Computed values

When La2Ce2O7 in Fd-3m is calculated with r2SCAN, the nearest neighbours (Ce–O) is 2.24 Å and the nearest neighbours (La–O) is 2.42 Å.